Computed values

* (101) face of alpha-cristobalite SiO2 carrying 4.9 hydroxyls per square nanometre as single silanols, C atom (in a molecule with no bond to the surface; bonded to 2 C and S) of intact adsorbed PhSH, θ = 0.61 nm⁻²: r²SCAN ΔSCF on r²SCAN+rVV10 geometries (remark: not checked against measurements) core-level C 1s binding-energy shift (relative to C bonded to 2 C and S in gaseous PhSH) 0.01 eV, initial-state part of the C 1s shift (relative to C bonded to 2 C and S in gaseous PhSH) 0.64 eV, final-state (screening) part of the C 1s shift (relative to C bonded to 2 C and S in gaseous PhSH) -0.63 eV